{"formula": "NiSiP", "sg": "No. 198", "xc": "DFT-r2SCAN", "volume [Å³/atom]": 14.0}
{"formula": "MgVSiO4", "sg": "No. 62", "xc": "DFT-r2SCAN", "volume [Å³/atom]": 10.6}